DFT results

Compound	Symmetry	Case	Functional	Remark	Smallest-magnitude principal value of the ¹⁷⁷Hf hyperfine tensor [MHz]	Intermediate-magnitude principal value of the ¹⁷⁷Hf hyperfine tensor [MHz]	Hafnium-177 hyperfine interaction tensor eigenvalue farthest from zero [MHz]
polar orthorhombic hafnium dioxide	Pca2_1	H_i-H_i, charge +1, spin 1/2, about C1 symmetry, nucleus: Hf with 7 O at 2.03 to 2.27 Å, 4.65 Å from the atom with the most spin	HSE06	hardly checked against measurements for such a metal; this charge is never the stable one; the electron may be partly the host's own; the orbital term is left out, and may be large; the isotropic part lacks core polarization	21.8	22.4	24.3